Within ωB97M-V//ωB97X-D3(BJ), loss of O⁺ from gas-phase SeO(OH)₂⁺ leaving neutral Se(OH)₂ (remark: not checked against measurements) is found to have a dissociation energy at 0 K of 7.33 eV. Within ωB97M-V//ωB97X-D3(BJ), the gas-phase dissociation CFI3⁻ → CI3⁻ + F (remark: not checked against measurements) is found to have a dissociation energy at 0 K of 3.79 eV. Cl⁻ formation from gas-phase AsCl₃⁻ by neutral loss of AsCl₂ was studied in ωB97M-V//ωB97X-D3(BJ) (remark: not checked against measurements), where its dissociation energy at 0 K equals 1.33 eV. Within ωB97M-V//ωB97X-D3(BJ), the gas-phase dissociation Co(CO)(NO)(CNMe)⁻ → Co(CO)(CNMe)⁻ + NO (CNMe: methyl isocyanide) (remark: not checked against measurements; the double hybrid and the other functionals disagree; spin-contaminated; a ground state's spin is unsure) is found to have a dissociation energy at 0 K of 2.02 eV.